GaMe3 adsorbed on bare monoclinic WO3(001), not dissociated, surface concentration 0.92E14 cm-2 by r2SCAN+rVV10 (remark: at best metastable, as a reacted form is lower in r2SCAN+rVV10) -> shortest bond from adsorbate Ga to surface O 2.19 Å, largest change in Ga-C bond length on adsorption 0.047 Å